Ba2(AsO4)F (space group C2/m) / r2SCAN / volume 17.0 Å3/atom
BaO (space group #131) / an optimally tuned hybrid (PBE-based, with a spin-orbit correction) / theoretical difference between the minimum direct gap and the fundamental gap with the optimally tuned hybrid functional 0.39 eV
VCsN2(111) surface (space group #227) / r2SCAN+rVV10 / valence band maximum below the vacuum level 2.67 eV
TiO (space group #189) / r2SCAN+U / formation enthalpy -2.61 eV atom⁻¹ [measured: TiO (phase not stated): formation enthalpy = -518.4 kJ/mol (298 K)]